Simulation summary

Within RPBE//r2SCAN+rVV10, the reaction Cl(g) → Cl(surface) on Cl-adsorbed Ge(100) (θ = 1.6 Cl/nm², clean starting surface: p(2×2), buckled dimers) (1.28 nm² cell) (remark: r2SCAN+rVV10 missed its lab check on metals) is found to have an avg. reaction energy, zero to current coverage of -3.12 eV.

Si–N bond cleavage in Si(CH3)(OH)2-NHSiH3 (a cluster model of SiCN) by F⁻ in aqueous solution (3 further explicit waters, etchant at 1 mol/L, associative path) was studied in ωB97M-V/C-PCM//B3LYP-D4 (remark: this method missed its lab check; the change with temperature is unreliable; ωB97M-V's Si-N barriers are far below those from measured etch rates), where its log10 of the reaction rate per bond in 1/s from the Eyring equation at 80 °C with 1 M etchant equals -0.2.

Al(acac)3 adsorbed on α-cristobalite SiO2(101) with 4.9 single silanols per nm² (coverage 0.61 per nm², intact) was studied in ωB97M-V//r2SCAN+rVV10 (remark: the same calculation in r2SCAN+rVV10 missed its lab check), where its E_slab+ads − E_slab − E_ads,free equals -1.53 eV.

The reaction NH3(g) → NH2* + H* (dissociative adsorption; NH2 goes to the Ga atom and H to the N atom) at two bonded surface atoms (bare Ga and bare N) on clean GaN(10-10) surface under +3.0% in-plane strain (1.40 nm² cell) was studied in r2SCAN+rVV10, where its d(N–Ga) at the TS (bond formed) equals 1.98 angstrom, its d(H–N) at the TS (bond formed) equals 1.40 angstrom, its transition-state interatomic distance of the N–H bond broken in the reaction equals 1.27 angstrom and its ν_i(TS), lower bound equals 1356 1/cm.

Within r2SCAN meta-GGA, an O atom (bonded to 1 In and 3 Zn; 3.51 Å from the defect) at interstitial H (charge +1; as a hydroxyl; nearest metals Zn at 2.4 Å, Zn at 2.4 Å, In at 2.5 Å, Zn at 2.8 Å and In at 2.9 Å) in amorphous In-Ga-Zn oxide (In:Ga:Zn = 5:1:6) (remark: not checked against measurements; a learned potential made the glass; without the cell's charged background, about 0.2 eV higher per unit of positive charge; with the core hole its sign may differ) is found to have an initial-state oxygen 1s core-electron binding energy minus its mean value in the film without defects of 0.11 eV and an initial-state ΔBE(O 1s) vs. the same atom without the defect of -0.03 eV.

An arsenic-for-oxygen substitution (As_O) in B4 zinc monoxide (charge 0, spin 1/2, about Cs symmetry, nucleus: Zn with 3 O at 1.95 to 1.97 Å and 1 As at 2.33 Å, 2.33 Å from the atom with the most spin) was studied in DD-PBE0 on HSE06 geometries, where its ⁶⁷Zn quadrupolar coupling constant C_Q equals 11.9 MHz and its net spin within the atom's Voronoi cell equals 0.044 electrons.

MoCl5 adsorbed on a full inhibitor layer of acetic acid (bound by AcOH + NH2* → C2H3O2* + NH3; 4.3 per nm²), less one molecule per cell, on amorphous Si3N4 with 4.3 NH2 and 4.3 NH per 100 Å² of surface (1.16 nm² cell) was studied in transition-state theory on rev-vdW-DF2//r2SCAN+rVV10 (remark: not checked against measurements; one patch of a glass that a learned potential made; the slab has a lower form; with estimated vibrations), where its Arrhenius activation energy of molecular desorption at 400 °C equals 1.09 eV, its log10(k_des/s⁻¹) for molecular desorption at 250 °C equals 8.5, its log10(k_des/s⁻¹) for molecular desorption at 400 °C equals 10.9 and its log10(k_des/s⁻¹) for molecular desorption at 550 °C equals 12.4.

the reaction of [Co(H2O)6]²⁺ with H2PO2⁻ in water to give [Co(H2PO2)(H2O)5]⁺ and H2O (ligand, in any protonation state: hypophosphite) was studied in ωB97M-V/SMD//B3LYP-D4 with 12 explicit outer waters (remark: this method missed its lab check; the method's mean absolute error on like measurements is 1.8 log units), where its log K for binding at 25 °C equals 2.8 and its standard Gibbs free energy of reaction at 25 °C equals -15.9 kJ mol⁻¹.

Within rev-vdW-DF2//r2SCAN+rVV10, the ligand transfer F* + SiCl2(CH3)2 → Cl* + SiFCl(CH3)2, which hands Cl to a top Al atom (originally bonded to 2 O and 2 F) on amorphous Al2O3 surface with an F coverage of 7.2 nm⁻² (1.11 nm² cell) (remark: not checked against measurements; one patch of a glass that a learned potential made; the surface is metastable, as it has a lower form) is found to have an adsorption energy before reaction (negative if bound) of -0.70 eV, a ΔE_rxn (separated reactants → separated products) of -0.18 eV, a reaction energy with products still adsorbed, relative to the separated reactants of -0.75 eV and an energy change on desorption of the gaseous product of 0.57 eV.

Within r2SCAN meta-GGA, a vacancy of In next to interstitial H in InGaZnO4 in P2/m (Ga and Zn ordered in rows, charge -2, on the In site with 6 O at 2.15 to 2.21 Å, atom: O with 1 H at 0.98 Å, 1 Zn at 2.03 Å and 2 In at 2.23 Å, 1.0 Å from the defect) is found to have an O Bader charge q (ground state) of -1.30 e and a shift in the QTAIM atomic charge of O from its value in the defect-free crystal of -0.02 e.

Within rev-vdW-DF2, the reaction CH3CH2CH2CH2* → CH3CH2CHCH2* + H* on Ru(0001) (remark: not checked against measurements) is found to have a reaction energy relative to isolated adsorbed species, without coadsorbate interactions of -0.54 eV.

an extra hydrogen atom in an interstitial position near the SiO2/SiC(1-100) boundary (4H polytype) (0.1 Å into the 4H-SiC from interface 1, bonded to 1 O at charge +1, bonded to 1 O at charge -1) was studied in r2SCAN meta-GGA (remark: one site in one model; the H stays a proton, with its electrons on the stack's own atoms; its depth differs with its charge; the same calculation in HSE06 missed its lab check), where its ε(0/-1) − E_VBM, 4H-SiC equals 1.96 eV.